LDA gives SrCaAu2P2 (Imm2) a volume of 21.0 Å³ per atom.

PBEsol gives Ba2Cu3Se5 (Cmmm) a density of states within about 0.2 eV of the Fermi level of 0.343 states/eV per atom.